First-principles data

When ordered Sr0.5Ca0.5F (R-3m, No. 166) is calculated with r²SCAN, the formation energy is -3.11 eV per atom.

When LiNi4Sb (F-43m, No. 216) is calculated with PBEsol+DMFT, the largest lasting moment of a d shell in the paramagnet is 0.144 μB, the largest instantaneous moment of a d shell is 0.998 μB and the mass enhancement of the quasiparticles is 1.673.

We ran r2SCAN+D3(BJ) on Si7C (P-4m2, No. 115) (at 10 GPa) and found that its computed band gap is 0.00 eV.

When NaLiZrF6 (P312, No. 149) is calculated with HSE12, the computed band gap is 9.85 eV.

We ran GGA-PBEsol on Y3Al4Ge2 (P-62m) and found that its elastic constant C33 is 141.8 GPa, its elastic constant C44 is 68.67 GPa, its Poisson's ratio (Hill average) is 0.243, its longitudinal speed of sound in a polycrystal is 5.633 km/s, its transverse speed of sound in a polycrystal is 3.281 km/s and its elastic Debye temperature is 400.4 K.

We ran r²SCAN on Zr3Mo (Immm, No. 71) and found that its volume is 21.1 Å³ per atom.

We ran GGA-PBEsol on HfTiSi2O8 (I-4m2) and found that its computed band gap is 2.65 eV.

When RbCs2TeH (P4/mmm, No. 123) is calculated with LDA, the volume is 34.9 Å³ per atom.

When lead diselenide (PbSe2) (Pnnm, No. 58) is calculated with HSE, the lattice constant a is 5.709 Å, the lattice constant b is 7.371 Å, the lattice constant c is 4.598 Å, the density is 6.268 g/cm³ and the mean distance to the nearest neighbour is 2.595 Å.

We ran RS-DDH on Zn3Al2S5Se (R3, No. 146) and found that its computed band gap is 3.76 eV.

We ran optB86b-vdW on NiCuTe (F-43m, No. 216) (-2% biaxial strain in the (001) plane) and found that its volume is 16.5 Å³ per atom.

When TiCoNiAl (Pmmm, No. 47) is calculated with r²SCAN, the volume is 12.3 Å³ per atom.

When ordered Sn0.25Si0.75 (P-3m1, No. 164) is calculated with mBJ, the computed smallest direct gap is 0.572 eV.

We ran r²SCAN on corundum V2O3 (R-3c) (-2% biaxial strain in the (10-10) plane) (remark: doubtful) and found that its lowest optical phonon at the zone centre (negative if imaginary) is 225.2 cm⁻¹.

We ran GGA-PBEsol on YIrP2 (I-4m2, No. 119) (on the lattice of YNiP2) and found that its density of states within about 0.2 eV of the Fermi level is 0.455 states/eV per atom and its mean Fermi velocity is 4.557 10⁵ m/s.

When Sn2PbSi (I-42d, No. 122) (+2% uniaxial strain along [110]) is calculated with AM05, the density of states within about 0.2 eV of the Fermi level is 0.088 states/eV per atom.